{"formula": "IrBaSO", "sg": "P21/m", "xc": "vdW-DF-cx", "remark": "doubtful: the cell and its end members may not have kept one structure", "energy of mixing from BaIrO2 and BaIrS2 in the Cmcm structure [meV/atom]": 45.13}
{"formula": "Ba2Ir2S3O", "sg": "Pm", "xc": "HSE06", "remark": "doubtful: it includes the strain energy of another functional's geometry", "energy of mixing from BaIrO2 and BaIrS2 in the Cmcm structure [meV/atom]": 69.73}